DFT results

crystal & space group & case & theory & remark & change in work of separation per Co solute atom vs. the undoped crystal, without surface relaxation [eV] & critical stress σ_c for rigid cleavage, estimated at the r²SCAN peak-stress opening [GPa] & relative change in cohesive strength vs. the pure crystal (estimated at the r2SCAN peak-stress separation) [%] \\
\hline
Ru & P63/mmc & cleavage through a sheet of Co on Ru sites in the (0001) plane, 15.79 Co per nm² or 1 per primitive cell of the plane, neutral cell, cut between atomic planes 2.13 Å apart & r2SCAN+rVV10 on r2SCAN geometries & not checked against measurements & -0.42 & 34.7 & -15.4 \\